Computed values

* stishovite (SiO2): DFT-r2SCAN (remark: doubtful: it includes the strain energy of another functional's geometry) energy per atom referenced to the Cm structure 121.9 meV/atom
* As5 Ga6 P1 [No. 156], fixed Al6PAs5 cell: PBEsol+D3(BJ) electron band mass 0.03 m₀
* Ir4 Nb3 Si4 W1 [No. 6]: vdW-DF (remark: doubtful: it includes the strain energy of another functional's geometry) formation energy from the elements -0.6 eV atom⁻¹
* Al1 In1 N4 Sc2 [No. 115], +1.5% biaxial strain parallel to (001), zero out-of-plane strain: r2SCAN0 (remark: doubtful: the k-points may have missed a band edge, or a crossing of bands) calculated VBM–CBM gap 3.8 eV
* ZrNb2MoN4 [P-3m1], -2% biaxial strain in the (11-20) plane: DFT-PBEsol (remark: doubtful) strain energy E_s 16.55 meV/atom
* Hf3 Se10 V2 [No. 164], biaxial ε_∥ = +3%, (0001) plane: PBE+D3(BJ) a 3.703 angstrom, lattice parameter c 29.14 angstrom, ρ 6.847 g cm⁻³, nearest-neighbor distance averaged over all atoms 2.621 angstrom, minimum first-shell distance around V 2.554 angstrom, d_max from V to its first coordination shell 2.557 angstrom
* C1 N1 Zr2 [No. 12], biaxial ε_∥ = +2.4%, (001) plane: PW91 D(E) averaged from about 0.2 eV below to about 0.2 eV above E_F 0.275 states/eV per atom
* Li2 Mn1 O8 V3 [No. 160], -1% strain applied along the [0001] axis: DFT-PBE average volume per atom 10 Å³ per atom